Calculations on an O atom (neighbours In at 2.18 Å (which has 6 O), In at 2.25 Å (6 O), In at 2.25 Å (7 O), In at 2.28 Å (6 O)) in amorphous indium zinc oxide with an atomic In:Zn ratio of 5:1 (defect-free quenched configuration #6, spectral broadening 1 eV, measured ZnO peak used as the energy calibration standard) with r²SCAN with half a core hole (remark: not checked against measurements; a learned potential made the glass) yield a X-ray absorption cross-section σ at O K-edge peak 1 of 3 of 1.48 Mb, an oxygen K-edge photoabsorption cross section at peak 2 of 3 of 0.72 Mb and a σ_abs at the 3rd of 3 O K-edge peaks of 0.62 Mb.
Calculations on the gas-phase protolysis of SiH2(N(CH3)2)(NH2) with NH3 to SiH(N(CH3)2)(NH2)2 + H2 with ωB97X-D3(BJ) yield a ΔS‡ (298 K, 1 bar, singlet path, vs. separated reactants) of -167.4 J/(mol K) and a change in zero-point energy on going from the free reactants to the singlet transition state of 0.8 kJ/mol.
With r²SCAN, we obtain for P migration by the interstitial mechanism in RhSi (Pnma) (at rest P takes a site of Si and pushes that atom out) (remark: not checked against measurements; the lowest interstitial has a host atom off its site, which may take a high barrier to reach; in the undisturbed crystal it would dissolve less, bind to vacancies more strongly and perhaps move faster; one hop wasn't confirmed by a DFT saddle, so a barrier may be higher; reaching this path from the most stable site may cost more) an activation barrier for 3D migration neglecting zero-point vibrational energy of 1.34 eV and an activation barrier for 3D migration including zero-point vibrational energy of 1.34 eV.
Calculations on a free-standing Hf0.5Zr0.5O2 slab (parent phase: monoclinic P21/c, orientation: (001), cation layers: 6) (Hf/Zr alternating planes, 2×1 cell, bare surfaces, 2 Ga_Hf and 1 V_O per 53 Å² cell, dopants in the subsurface cation layer of the face whose vacuum level was lower before doping) with r²SCAN+rVV10 (remark: not checked against measurements; includes a lasting rearrangement of the host) yield an average change in bond vectors upon doping, cation layer 1 counted from the side whose vacuum level is higher before doping of 0.03 Å, an average change in bond vectors upon doping, cation layer 2 counted from the side whose vacuum level is higher before doping of 0.03 Å, an average change in bond vectors upon doping, cation layer 3 counted from the side whose vacuum level is higher before doping of 0.06 Å, an average change in bond vectors upon doping, cation layer 4 counted from the side whose vacuum level is higher before doping of 0.11 Å, an average change in bond vectors upon doping, cation layer 5 counted from the side whose vacuum level is higher before doping of 0.54 Å and an average change in bond vectors upon doping, cation layer 6 counted from the side whose vacuum level is higher before doping of 0.60 Å.
Calculations on In2O3:F (Ia-3, [F] = 4.8×10²⁰ cm⁻³, 1.04% of O sites) (periodic charge-neutral doping, pristine r2SCAN lattice constants, SOC not included) with r²SCAN (remark: not checked against measurements) yield a ratio of free-electron concentration to dopant concentration of 1.
Calculations on a single Cr atom adsorbed on Ni(100) with r²SCAN+rVV10 (remark: this method missed its lab check on metal adatoms) yield an E_b of the adatom relative to the free atom (negative = bound) of -3.031 eV.
Calculations on an O atom (neighbours Zn at 1.87 Å (which has 4 O), Zn at 1.97 Å (4 O), In at 2.03 Å (5 O); 3.18 Å from the defect) at an O vacancy (charge +2; the missing O was bonded to 2 In and 2 Zn; nearest metals In at 2.0 Å, In at 2.2 Å, Zn at 2.7 Å, Zn at 3.2 Å and Zn at 3.7 Å) in non-crystalline In–Ga–Zn oxide with [In]:[Ga]:[Zn] = 1:3:2 (smeared by 1 eV, energy axis anchored to the peak position measured for ZnO) with r²SCAN with half a core hole (remark: not checked against measurements; a learned potential made the glass) yield a X-ray absorption cross-section σ at O K-edge peak 1 of 3 of 0.90 Mb, an oxygen K-edge photoabsorption cross section at peak 2 of 3 of 1.09 Mb and a σ_abs at the 3rd of 3 O K-edge peaks of 0.49 Mb.
Calculations on polar orthorhombic ZrO2 (space group Pca2_1) with 3.12% of the cations replaced by Al and 1.56% of the anions replaced by H (stress-free, single Zr31AlO63H special quasirandom structure, collective polarization reversal through the nonpolar tetragonal intermediate) with r²SCAN+rVV10 (remark: this method missed its lab check; real films switch at far lower fields) yield an intrinsic coercive field for forward switching, from the steepest slope of the energy path of 9.7 MV/cm and an E_c (intrinsic, max. path slope, backward) of 7.2 MV/cm.
Calculations on the reaction PH2* + H* → PH* + H2(g) (elimination from an adsorbed fragment; the group's H leaves with the other site's H) at two bonded surface atoms (Ge-PH2 and Ge-H) on Ge(110) with H termination away from the reaction site (surface supercell of 1.36 nm²) with HSE06-D3(BJ)//r²SCAN+rVV10 (remark: not checked against measurements) yield a forward reaction barrier, E_a,fwd of 2.13 eV and an energetic span of the reaction path, desorption included (largest rise from any state to a later one) of 2.13 eV.
With GGA-PBEsol, we obtain for a single Pd adatom on bare InP(110) (remark: the same calculation in r2SCAN+rVV10 missed its lab check on metal adatoms; the adatom is metastable, as it's lower once it enters or rearranges the surface; it lies within the top layers, so is no ordinary adatom) an E_b of the adatom relative to the free atom (negative = bound) of -4.014 eV.
Calculations on an oxygen divacancy in m-hafnium oxide (4-fold Hf-coordinated O site (mean distance 2.20 Å) and 4-fold Hf-coordinated O site (mean distance 2.20 Å), total magnetic moment 1 μB for q = -1 and 0 μB for q = -2) with DD-r²SCAN (remark: the spin is unsure; a lower electronic state was found; such barriers missed their lab check, and real ones can be far lower) yield a classical barrier for electron capture at charge state -1 (configuration-coordinate diagram) of 0.00 eV and an activation barrier for capture of an electron at charge -1, Marcus model of 0.00 eV.
Calculations on a germanium dangling bond back-bonded to three germanium atoms near the interface of GeO2 with Ge(110) (distance from interface 2 into the Ge: 0.7 Å) with r²SCAN (remark: one site in one model; shallow levels aren't counted) yield a Fermi-level-independent charge state within the band gap of Ge of -1 e.
Calculations on silver (Ag) (Fm-3m) (shear plane (111), shear direction [-1-12], remaining stresses zero) with r²SCAN yield a ρv² of the slowest elastic wave under 7% shear strain of 6.5 GPa and a ρv² of the slowest elastic wave under 10.5% shear strain of 3.0 GPa.
With RPBE on r²SCAN+rVV10 geometries, we obtain for a ferroelectric Pca2_1 Hf0.5Zr0.5O2(001) film sandwiched between Ti-terminated TiN(111) electrodes under short-circuit conditions (8 cation planes (ordered alloy), rock-salt TiN under strain to fit the film, abrupt single-domain interfaces, polarization taken relative to cubic fluorite, Ta for the metal of the electrode's first plane at the top interface, polarized toward the top interface) (remark: the same calculation in HSE06 missed its lab check) an n-type Schottky barrier with polarisation pointing away from the interface of 0.82 eV, an electron SBH at the interface on the head side of the polarization vector of 1.17 eV, a φ_Bp at the interface where P points from the electrode into the film of 3.34 eV and a Schottky barrier for holes Φ_Bp (P toward the contact) of 2.99 eV.
With HSE06+D3(BJ), we obtain for an interstitial H atom close to the interface of amorphous Al2O3 with single-layer MoS2 (site 0.3 Å deep in the MoS2 monolayer from interface 2, bound to 1 O (charge +1) or to 1 S (charge -1)) (remark: one site in one model; a metastable level; this method missed its lab check; includes rebonding) a configuration coordinate displacement ΔQ for the 0/-1 transition of 3.9 amu^½ Å.
Calculations on the reaction Nb-O + HF → Nb-F + H-O of one molecule with one Nb-O bond in Nb2O5 glass (one 1.79 Å bond in a 144° Nb–O–Nb bridge, selected for low TS energy, attacked Nb center bearing 6 O, leaving O shared by 2 Nb, evaluated prior to the molecule's arrival) with r²SCAN+rVV10 (remark: a learned potential made the glass) yield a q_Bader(attacked Nb) of 2.87 e and a leaving O Bader charge of -1.08 e.